Simulation summary

Crystal	Space group	Case	Method	Remark	Result
tetragonal SrAuZn<sub>2</sub>Ga	I4mm	-	MACE-MPA-0 (machine-learned potential)	-	wavenumber of the lowest-lying optical phonon at the Brillouin zone centre (negative if imaginary) 51.65 cm⁻¹
tetragonal Fe<sub>2</sub>B	I4/mcm	at 16 GPa	DFT-HSE06	-	wavenumber of the lowest-lying optical phonon at the Brillouin zone centre (negative if imaginary) -164.1 cm⁻¹
monoclinic Hg<sub>2</sub>Cd<sub>2</sub>Se<sub>3</sub>Te	Pm	(100)-plane biaxial strain: -1.5%	DFT-PBEsol	-	wavenumber of the lowest-lying optical phonon at the Brillouin zone centre (negative if imaginary) 19.15 cm⁻¹
orthorhombic KHfF<sub>5</sub>	Immm	-	r2SCAN+D3(BJ)-ATM	-	wavenumber of the lowest-lying optical phonon at the Brillouin zone centre (negative if imaginary) 22.40 cm⁻¹; one-third of the trace of the high-frequency dielectric tensor 1.857; mean long-wavelength refractive index 1.363
monoclinic Sn<sub>3</sub>S<sub>5</sub>Te	Cm	keeping the W<sub>3</sub>S<sub>5</sub>Te lattice	r2SCAN+D3(BJ)	-	wavenumber of the lowest-lying optical phonon at the Brillouin zone centre (negative if imaginary) -72.45 cm⁻¹
tetragonal FrCsAt<sub>2</sub>	P4/mmm	+1.6% biaxial strain parallel to (001), zero out-of-plane strain	DFT-PBEsol	-	wavenumber of the lowest-lying optical phonon at the Brillouin zone centre (negative if imaginary) 27.90 cm⁻¹; one-third of the trace of the high-frequency dielectric tensor 3.875; mean long-wavelength refractive index 1.968; birefringence (n<sub>e</sub> − n<sub>o</sub>) 0.000
monoclinic SbSeCl	C2/m	-	DFT (LDA)	-	wavenumber of the lowest-lying optical phonon at the Brillouin zone centre (negative if imaginary) 52.98 cm⁻¹
orthorhombic SrPbHf<sub>2</sub>O<sub>6</sub>	Imm2	-	DFT-r2SCAN	-	wavenumber of the lowest-lying optical phonon at the Brillouin zone centre (negative if imaginary) 34.95 cm⁻¹; one-third of the trace of the high-frequency dielectric tensor 4.899; mean long-wavelength refractive index 2.213
LuSbI6	C2	+1% biaxial strain in the (001) plane	r2SCAN+D3(BJ)	-	wavenumber of the lowest-lying optical phonon at the Brillouin zone centre (negative if imaginary) 34.37 cm⁻¹
trigonal Sc<sub>2</sub>CuGa<sub>3</sub>	P3m1	-	DFT-PBEsol	-	wavenumber of the lowest-lying optical phonon at the Brillouin zone centre (negative if imaginary) 120.2 cm⁻¹
hexagonal CsScTe<sub>2</sub>	P6<sub>3</sub>/mmc	-	MACE-MPA-0 (machine-learned potential)	-	wavenumber of the lowest-lying optical phonon at the Brillouin zone centre (negative if imaginary) 27.86 cm⁻¹
tetragonal Ni<sub>2</sub>B	I4/mcm	uniaxial strain ε = +1.2% along [001]	HISS	-	wavenumber of the lowest-lying optical phonon at the Brillouin zone centre (negative if imaginary) 136.8 cm⁻¹
PoTeSe4	P2/m	+3.6% shear strain between [100] and [010]	DFT (LDA)	-	wavenumber of the lowest-lying optical phonon at the Brillouin zone centre (negative if imaginary) 19.47 cm⁻¹
tetragonal Pt<sub>3</sub>RhCu<sub>2</sub>Al<sub>6</sub>	I4mm	(001)-plane biaxial strain: +1%	PET-OMat-S (machine-learned potential)	-	wavenumber of the lowest-lying optical phonon at the Brillouin zone centre (negative if imaginary) 31.60 cm⁻¹
Sc3Sb2Se	Immm	-2.4% uniaxial strain along [100]	PET-OMAD-S (machine-learned potential)	-	wavenumber of the lowest-lying optical phonon at the Brillouin zone centre (negative if imaginary) 54.23 cm⁻¹
rhombohedral Zr<sub>3</sub>C<sub>2</sub>	R-3c	-	PET-OMAD-S (machine-learned potential)	-	wavenumber of the lowest-lying optical phonon at the Brillouin zone centre (negative if imaginary) 136.2 cm⁻¹
Ca2ZrSnN4	P2/m	at 6 GPa	DFT-r2SCAN	-	wavenumber of the lowest-lying optical phonon at the Brillouin zone centre (negative if imaginary) 109.3 cm⁻¹
tetragonal MoFe<sub>3</sub>	I4/mmm	-	DFT-r2SCAN	doubtful: it relaxed to a cell whose proportions differ from the given one's by over 8%	wavenumber of the lowest-lying optical phonon at the Brillouin zone centre (negative if imaginary) 154.2 cm⁻¹
cubic Co<sub>3</sub>Si	Pm-3m	(111)-plane biaxial strain: -0.75%	HISS	-	wavenumber of the lowest-lying optical phonon at the Brillouin zone centre (negative if imaginary) 190.2 cm⁻¹
monoclinic CSi<sub>7</sub>	Cm	-	DFT-PBEsol	-	wavenumber of the lowest-lying optical phonon at the Brillouin zone centre (negative if imaginary) 108.8 cm⁻¹
cubic ScZrRh<sub>2</sub>	Fm-3m	-	rev-vdW-DF2	-	wavenumber of the lowest-lying optical phonon at the Brillouin zone centre (negative if imaginary) 123.6 cm⁻¹
cubic KNa<sub>2</sub>As	Fm-3m	-	DFT (LDA)	-	wavenumber of the lowest-lying optical phonon at the Brillouin zone centre (negative if imaginary) 105.6 cm⁻¹
tetragonal HfTa<sub>2</sub>WO<sub>10</sub>	P4mm	sheared by +3.6% between the [110] and [001] axes	CHGNet 0.3.0 (machine-learned potential)	-	wavenumber of the lowest-lying optical phonon at the Brillouin zone centre (negative if imaginary) 18.80 cm⁻¹
InGa3As4	R3m	-	DFT-PBEsol	-	wavenumber of the lowest-lying optical phonon at the Brillouin zone centre (negative if imaginary) 39.47 cm⁻¹
Mg6TiO8	Fm-3m	-	r2SCAN+D3(BJ)	-	wavenumber of the lowest-lying optical phonon at the Brillouin zone centre (negative if imaginary) 201.1 cm⁻¹; one-third of the trace of the high-frequency dielectric tensor 3.305; mean long-wavelength refractive index 1.818; birefringence (n<sub>e</sub> − n<sub>o</sub>) 0.000
hexagonal Mg<sub>2</sub>RuSn	P6<sub>3</sub>/mmc	-	DFT-PBEsol	-	wavenumber of the lowest-lying optical phonon at the Brillouin zone centre (negative if imaginary) 69.08 cm⁻¹
rhombohedral TeSe<sub>2</sub>	R-3m	uniaxial strain ε = +1.5% along [1-100]	rev-vdW-DF2	-	wavenumber of the lowest-lying optical phonon at the Brillouin zone centre (negative if imaginary) 86.27 cm⁻¹
tetragonal CuGa<sub>3</sub>Bi<sub>2</sub>Te<sub>2</sub>	P-4m2	-	DFT-PBEsol	-	wavenumber of the lowest-lying optical phonon at the Brillouin zone centre (negative if imaginary) 28.23 cm⁻¹; average lattice thermal conductivity at 300 K 7.204 W m⁻¹ K⁻¹; κ<sub>lat</sub> ⊥ c at 300 K 7.872 W m⁻¹ K⁻¹; orientation-averaged phonon thermal conductivity at 300 K for isotopically pure material 7.288 W m⁻¹ K⁻¹
tetragonal BeZn<sub>3</sub>S<sub>4</sub>	P-4m2	-	r2SCAN+D4	-	wavenumber of the lowest-lying optical phonon at the Brillouin zone centre (negative if imaginary) 82.72 cm⁻¹; one-third of the trace of the high-frequency dielectric tensor 5.327; mean long-wavelength refractive index 2.308; birefringence (n<sub>e</sub> − n<sub>o</sub>) 0.018
orthorhombic InTlAl<sub>3</sub>Sb<sub>5</sub>	Imm2	-	DFT-PBEsol	-	wavenumber of the lowest-lying optical phonon at the Brillouin zone centre (negative if imaginary) 26.88 cm⁻¹
orthorhombic HgZn<sub>2</sub>S<sub>2</sub>Se	Imm2	-	Stillinger-Weber (force field)	-	wavenumber of the lowest-lying optical phonon at the Brillouin zone centre (negative if imaginary) 64.41 cm⁻¹
cubic Mg<sub>2</sub>Sc<sub>6</sub>O	Fm-3m	-	DFT-HSE06	-	wavenumber of the lowest-lying optical phonon at the Brillouin zone centre (negative if imaginary) 57.10 cm⁻¹